r²SCAN run on Pt7Ga3 [C2/m] finished: Pt 5d electron count per atom (filled states) = 9.0, EF-referenced center of mass of the occupied Pt 5d partial DOS = -3.38 eV, Ga 4s electron count per atom (filled states) = 1.2, EF-referenced center of mass of the occupied Ga 4s partial DOS = -7.68 eV, Ga 4p electron count per atom (filled states) = 2.2, EF-referenced center of mass of the occupied Ga 4p partial DOS = -4.88 eV